Computed values

Within r2SCAN+D4, lithium bismuth oxide (LiBiO₂) (Ibam, no. 72) is found to have a magnetic moment of 0.00 Bohr magnetons per atom.

GaAlSeS₂ (P3̄m1, no. 164) was studied in optB86b-vdW, where its magnetic moment equals 0.00 Bohr magnetons per atom.

BaBePH (P3m1, no. 156) was studied in r2SCAN+rVV10, where its magnetic moment equals 0.00 Bohr magnetons per atom.

Within r2SCAN+rVV10, titanium chloride (TiCl) (R3̄m, no. 166) is found to have a magnetic moment of 0.00 Bohr magnetons per atom.

B1 TaC was studied in r2SCAN+rVV10, where its magnetic moment equals 0.00 Bohr magnetons per atom.

praseodymium palladium hydride (PrPd₂H₂) (P6/mmm, no. 191) was studied in r²SCAN (remark: 4f moments left out), where its magnetic moment equals 0.00 Bohr magnetons per atom.

Ba₂AuO₂I (C2/m, no. 12) was studied in r2SCAN+rVV10, where its magnetic moment equals 0.00 Bohr magnetons per atom.

NaWO3 (Pm-3m) was studied in r²SCAN, where its magnetic moment equals 0.00 Bohr magnetons per atom.

Within r²SCAN, ruthenium silicide (RuSi₅₃) (F4̄3m, no. 216) is found to have a magnetic moment of 0.00 Bohr magnetons per atom.

theta-CuAl₂ (I4/mcm, no. 140) was studied in GGA-PBE, where its magnetic moment equals 0.00 Bohr magnetons per atom.

Within r2SCAN+rVV10, ZrPSe (P4/nmm, no. 129) is found to have a magnetic moment of 0.00 Bohr magnetons per atom.

AcPd2In3 (Cmcm) was studied in GGA-PBE, where its magnetic moment equals 0.00 Bohr magnetons per atom.

Li2PdO2 (Immm) was studied in r²SCAN, where its magnetic moment equals 0.00 Bohr magnetons per atom.

Within r²SCAN, CaPtZn intermetallic (Pnma, no. 62) is found to have a magnetic moment of 0.00 Bohr magnetons per atom.

Within r2SCAN+rVV10, silver mercury bromide (Ag₂HgBr₄) (Fd3̄m, no. 227) is found to have a magnetic moment of 0.00 Bohr magnetons per atom.

Within r2SCAN+rVV10, ThCr2Si2-type BaRh2As2 (I4/mmm) is found to have a magnetic moment of 0.00 Bohr magnetons per atom.